## surface of H$_3$CO–Si–Si(NH)–Cl dimers strained by +1.5%
VASP (PBE, initial state) results
nitrogen 1s binding-energy shift ΔE$_B$: -0.38 eV